r2SCAN predicts that Hg3SnSeTe3 in R3m (remark: doubtful) has a cell parameter along the c axis of 41.79 Å.
r²SCAN+D3(BJ) gives Zr₂SnSSe₅ in #156 (remark: doubtful) a cell parameter along the c axis of 18.43 Å.